DFT results

DSH run on MgZn2S3 (P63mc, hexagonal), Cl on the S site (next to 3 Mg and 1 Zn), 16.7% Cl doping (remark: doubtful: the k-mesh, or the interpolation on it, may be too coarse) finished: total spin magnetic moment of the cell = 0.125 μ_B, largest local spin magnetic moment μ_spin = 0.009 μ_B
GGA-PBEsol run on Ag2HgSiSe3Te (Cm, monoclinic) finished: ΔEf = -0.2 eV atom⁻¹
PET-OMAD-S (machine-learned potential) run on Nb6FeSn2 (P31m, trigonal), Cd on the Sn site, 1 out of 6 finished: substitution energy = 1.2 eV
HSE run on LaYPdCu (F-43m), Ag substituting for Cu, 1 in 8 finished: average DOS within approximately ±0.4 eV of the Fermi level = 0.588 states/eV per atom